DFT results

clean Si(100)-p(2×2) buckled-dimer surface after addition of 10.2 H atoms per nm², recoil ejection of H from the surface, momentum imparted along the outward normal to the topmost atom, H, held to the surface by 1 H-Si bond, 1.18 nm² surface cell at 0 K | r2SCAN (remark: Bader's method divides the host's own bonds unreliably) | mean partial charge from Bader analysis on the silicon attached to it before momentum transfer 0.58 e
amorphous In-Ga-Zn oxide (In:Ga:Zn = 3:1:1), O atom (bonded to 3 In and 1 Ga; 2.61 Å from the defect) at interstitial H (charge -1; as a hydroxyl; nearest metals Zn at 2.3 Å, In at 2.4 Å, In at 2.5 Å, In at 3.0 Å and In at 3.2 Å) | LAK on r2SCAN geometries (remark: such values missed their lab check; a learned potential made the glass; it may ionize in a larger cell; metals trap two of the electrons, and in HSE06 such forms are almost never as stable as charge +1) | ¹⁷O quadrupole coupling constant (C_Q) 3.38 MHz
3C-silicon carbide, Zn_Si, net spin moment: 1 μB for charge -1, 0 μB for charge -2 | HSE06 + one-dimensional multiphonon theory (remark: such values missed their lab check badly, and real capture can be far faster) | direct multiphonon-emission cross section for conduction-band electron capture at room temperature, q = -1 4.4e-19 cm² | direct multiphonon-emission cross section for conduction-band electron capture at 150 K, q = -1 9.1e-20 cm² | direct multiphonon-emission cross section for conduction-band electron capture at 450 K, q = -1 1.1e-18 cm² | electron capture coefficient Cn at room temperature by direct multiphonon capture, initial charge state -1 9.2e-12 cm³/s | local Arrhenius activation energy of the electron-capture cross-section σn at about 300 K, trap charge -1 before capture 0.06 eV
amorphous In-Ga oxide (In:Ga = 1:2), O atom (bonded to 3 Ga; 3.21 Å from the defect) at an O vacancy holding two H (charge +2; as one H on metal and a hydroxyl; the missing O was bonded to 2 In and 1 Ga; nearest metals Ga at 1.9 Å, In at 2.7 Å, Ga at 3.0 Å, Ga at 3.2 Å and In at 3.4 Å) | LAK on r2SCAN geometries (remark: such values missed their lab check; a learned potential made the glass) | ¹⁷O quadrupole coupling constant (C_Q) 5.97 MHz
MgZnO2 (Pmc2₁) with 3.12% Mo on the Zn site, 6.6×10²⁰ Mo atoms/cm³, ordered alloy, periodic array of neutral dopants, at the undoped r2SCAN lattice, site symmetry 1, no spin-orbit coupling | TASK on r2SCAN geometries (remark: not checked against measurements; another form is close in energy, and other methods may prefer it; its carriers are neither clearly free nor bound) | mean position of the second-lowest majority-spin-channel Mo-d state in the conduction band with respect to the valence-band top 5.51 eV | second-lowest majority-spin Mo d conduction-band level bottom above the VBM 5.26 eV | second-lowest majority-spin Mo d CB-level top, E − E_VBM 5.89 eV | occupied fraction of the second-lowest majority-spin Mo d-like level in the CB 0.0 % | fraction of the second-lowest majority-spin Mo d conduction-band state localized on Mo 40 %
hydroxylated bixbyite In2O3(111), with 3.4 bridging OH per nm², surface In atom (bonded to 5 O; 1.3 Å below the adsorbate-free surface's top heavy atom) beside the adsorbed product of the step O-H* + ZrCp(NMe2)3 → O-Zr(C5H5)(NMe2)2* + HNMe2, coverage 0.56 per nm² | PBEsol ΔSCF on r2SCAN+rVV10 geometries (remark: its lab check passed, but had no case like this; the product may have lower forms) | In 3d5/2 core-level shift with respect to the substrate line 0.16 eV
Cl on O's site in amorphous Ga-Zn oxide (Ga:Zn = 1:1), at an O site originally bonded to Ga at 1.84 Å, Ga at 1.86 Å, Zn at 1.94 Å | HISS (remark: a learned potential made the glass; not checked against measurements; one site in one model; one of its charges may have a lower form; includes a lasting rearrangement of the glass) | charge-state transition level (+/-) under the CBM 0.16 eV
amorphous indium gallium zinc oxide with an atomic ratio of In:Ga:Zn = 3:1:2, In atom (bonded to 5 O; 3.41 Å from the defect) at interstitial H (charge +1; as a hydroxyl; nearest metals In at 2.5 Å, Ga at 2.5 Å, In at 2.6 Å, In at 2.7 Å and Zn at 2.8 Å) | LAK on r2SCAN geometries (remark: such values missed their lab check, which had only other elements; a learned potential made the glass) | ¹¹⁵In nuclear quadrupole coupling constant (C_Q) 204 MHz